DFT results

With r2SCAN+rVV10, we obtain for AbA/CaC/AbA/BcB-stacked 4-layer MoS2 (registry given bottom first, anions in caps) (remark: not checked against measurements) a contribution of layer 1 from the bottom to the conduction band minimum of 0.00 %, a contribution of layer 2 from the bottom to the conduction band minimum of 100 %, a contribution of layer 3 from the bottom to the conduction band minimum of 0.00 % and a contribution of layer 4 from the bottom to the conduction band minimum of 0.00 %.